We ran hybrid DFT (HSE06) on niobium gallium carbide(11-20) (R-3m) (thickness t = 7.8 Å) (remark: doubtful: it includes the strain energy of another functional's geometry) and found that its surface energy is 2.6 J m⁻².
We ran BEEF-vdW on Sn7In2 (P-31m) and found that its N(E) within ~0.2 eV of EF is 0.459 states/eV per atom.
When neutral V(P) in MoPdP2 (P6_3/mmc) (32-atom host supercell, chemical potentials taken from the elemental phases) is calculated with vdW-DF-cx (remark: doubtful: it includes the strain energy of another functional's geometry), the formation enthalpy is 2.1 eV.
We ran hybrid DFT (HSE06) on CoLa3(001) (Pnma) (thickness t = 13.0 Å) and found that its N(E) within ~0.2 eV of EF is 0.912 states/eV per atom.
When Mg(Ag) in silver dicyanamide (Pnma) (sublattice concentration 1/8) is calculated with DSH (remark: doubtful: a hybrid seldom loses a moment, so this one has probably kept a false state from its start), the calculated largest gap near EF is 3.545 eV, the calculated ε(lowest unoccupied) − ε(highest occupied) is 0.000 eV, the net spin magnetization integrated over the cell is 0.000 μB and the largest atomic spin magnetic moment is 0.000 μB.
We ran rev-vdW-DF2 on hafnium tungstate (C2/m) and found that its electron effective mass m* is 0.83 m_0.
We ran DFT-PBEsol on neutral Fe(Rh) in AuRhFe2 (P4/mmm) (32 atoms/cell) and found that its N(E) within ~0.4 eV of EF is 0.855 states/eV per atom, its spin polarisation of the electronic states near the Fermi level is -36.33 %, its net spin magnetization integrated over the cell is 54.17 μB and its largest atomic spin magnetic moment is 2.909 μB.
When La3CaTe4 (P6_3/mmc) is calculated with v2-sregTM, the N(E) within ~0.4 eV of EF is 0.592 states/eV per atom.